Computed values

Crystal; Case; Method; Remark; Average BEC of O along a [e]; Average Born dynamical charge of O along b [e]; Mean O Born charge Z* parallel to the c axis [e]; Average BEC of Cl along a [e]; Average Born dynamical charge of Cl along b [e]; Mean Cl Born charge Z* parallel to the c axis [e]
rutile-phase TiO₂ containing 2 In in place of Ti and 2 Cl in place of O per 8 formula units; lowest arrangement found, stress-free, space group Imma, the ideal rutile cell's axes a ≤ b; PBEsol on r2SCAN+rVV10 geometries; not checked against measurements; -2.77; -2.77; -3.12; -1.31; -1.31; -1.59